Computed values

bare α-Al2O3(0001), Cl atom (bonded to Al of the surface) of reacted SiCl4 (split into Cl3Si (on Al and O) and Cl (on Al)), coverage 0.73 per nm²
functional: PBEsol ΔSCF on r²SCAN+rVV10 geometries
remark: not checked against measurements; other products may be lower
ΔBE(Cl 2p3/2) vs. Cl bonded to Si in SiCl4(g): -3.76 eV

(101)-oriented α-cristobalite SiO2 with a single-silanol surface concentration of 4.9 × 10¹⁴ cm⁻², Cl atom (in Cl3H2HfO3Zr; bonded to Hf; accepting an H bond from O; one of 3 alike) of the adsorbed product of the step Zr-O-H* + HfCl4 → Zr-O-HfCl3* + HCl (earlier: ZrCl4 binds at O-H and loses Cl as HCl, then H2O replaces the grafted group's Cl with OH, releasing HCl (three times)), coverage 0.61 per nm²
functional: r²SCAN ΔSCF on r²SCAN+rVV10 geometries
remark: not checked against measurements; the product may have lower forms
ΔBE(Cl 2p3/2) vs. Cl bonded to Hf in HfCl4(g): -1.41 eV
initial-state contribution to the chlorine 2p3/2 chemical shift from chlorine bonded to hafnium in HfCl4 vapour: -0.74 eV
final-state relaxation contribution to the Cl 2p3/2 chemical shift from chlorine bonded to hafnium in the free HfCl4 molecule: -0.67 eV

Ru(0001), with a quarter layer of O in hcp hollows (2×2), Cl atom (bonded to Mo, and to Ru of the surface) of intact adsorbed MoOCl4, coverage 0.99 per nm²
functional: RPBE ΔSCF on r²SCAN+rVV10 geometries
remark: not checked against measurements; at best metastable, as a reacted form is lower
chemical shift of the chlorine 2p3/2 binding energy relative to chlorine bonded to molybdenum in MoOCl4 vapour, corrected by adding the work function of the adsorbate-free surface: -2.69 eV

hydroxylated monoclinic HfO2(-111), with 2.3 terminal OH and 2.3 bridging OH per nm², Cl atom (in Cl4Ta; bonded to Ta; one of 2 alike) of the adsorbed product of the step O-H* + TaCl5 → O-TaCl4* + HCl, coverage 0.76 per nm²
functional: HSE06 ΔSCF on r²SCAN+rVV10 geometries
remark: not checked against measurements; the product may have lower forms
shift in chlorine 2p3/2 binding energy from the average for nonequivalent chlorine atoms bonded to tantalum in TaCl5 vapor: -2.32 eV